Hf<sub>0.5</sub>Zr<sub>0.5</sub>O<sub>2</sub> with tungsten on 6.25% of its cation sites and charge-compensating vacancies on 3.12% of its cation sites, in the polar orthorhombic Pca2_1 phase, zero stress, one Zr<sub>15</sub>Hf<sub>14</sub>W<sub>2</sub>O<sub>64</sub> special quasirandom structure (SQS) by r2SCAN+rVV10 -> mean Born effective charge on W atoms 6.73 e, mean Born effective charge on Hf atoms 5.30 e, mean Born effective charge on Zr atoms 5.34 e, mean Born effective charge on O atoms -2.62 e